{"compound": "gaseous AsOF", "system": "name: fluorooxoarsenic", "method": "G0W0@ωB97X-D3(BJ)//ωB97X-D3(BJ)", "remark": "not checked against measurements", "EB of occupied level 6 (numbered from the HOMO, degenerate levels grouped) [eV]": 30.3, "EB of occupied level 7 (numbered from the HOMO, degenerate levels grouped) [eV]": 36.8}
{"compound": "gaseous SiH2=NH", "system": "name: silanimine", "method": "G0W0@ωB97X-D3(BJ)//ωB97X-D3(BJ)", "remark": "not checked against measurements", "EB of occupied level 6 (numbered from the HOMO, degenerate levels grouped) [eV]": 25.0}